Computed values

With r2SCAN+rVV10, we obtain for monoclinic cesium strontium uranium selenide (Cs2SrUSe4) in P2/m an electron density of states mass of 5.1 m_e, an effective density of conduction states at 300 K of 2.9e+20 per cm³, a distance to the next conduction band of its spin of 0.19 eV, a hole mass of 2.1 m_e, a hole density of states mass of 4.7 m_e and an effective density of valence states at 300 K of 2.5e+20 per cm³.

Calculations on Ba2La2Cu2Ti2O11 in P4/mmm with r2SCAN+U yield an electrons per atom (filled shells, Ba 5p) of 5.9, a band centre from the valence band top (filled shells, Ba 5p) of -11.04 eV, an electrons per atom (filled shells, La 5d) of 1.1, a band centre from the valence band top (filled shells, La 5d) of -2.97 eV, an electrons per atom (filled shells, La 4f) of 0.2 and a band centre from the valence band top (filled shells, La 4f) of -1.80 eV.